At the r²SCAN on r²SCAN+rVV10 geometries level, a surface Mo atom (bonded to 10 Mo, and to Si of the adsorbate; 0.1 Å above the adsorbate-free surface's top heavy atom) beside the adsorbed product of the step SiH2Cl2 → SiH2Cl* + Cl* on clean Mo(110) (θ = 0.89 nm⁻²) (remark: the product may have lower forms) shows a Bader charge of Mo (ground state) of 0.08 e and a Bader charge of Mo (with the core hole, counting its charge) of -0.39 e.

At the HSE06 on r²SCAN+rVV10 geometries level, wurtzite-structure AlN containing 16.7 at.% calcium and 16.7 at.% zirconium relative to total cations (unstressed, one Al32Ca8Zr8N48 SQS, uniform polarity inversion across the flat-layer hexagonal state) (remark: not checked against measurements) shows a switching barrier of 163.6 meV per formula unit.

At the HSE06 level, N substituting for Se in GeAsSe (Pnna) (remark: not checked against measurements) shows a zero phonon line (electron capture at charge 0) of 1.49 eV, a relaxation energy (electron capture at charge 0) of 0.38 eV, a mean phonon energy (electron capture at charge 0) of 35 meV, a lower bound on the Huang Rhys factor (electron capture at charge 0) of 10.7, a classical barrier to nonradiative capture (electron capture at charge 0) of 0.83 eV and an emission peak if radiative (electron capture at charge 0) of 1.12 eV.

According to r2SCAN, an In atom (bonded to 4 O; to 5 O without the defect; 3.29 Å from the defect) at interstitial H (charge -1; as H on metal; nearest metals Zn at 1.6 Å, Zn at 1.7 Å, In at 3.2 Å, In at 3.2 Å and Ga at 3.3 Å) in amorphous form of InGaZnO4 (remark: such values missed their lab check, which had only other elements; a learned potential made the glass; usually not the lowest form at this charge) has a quadrupole coupling C_Q of ¹¹⁵In of 115 MHz and a field-gradient asymmetry η of 0.17.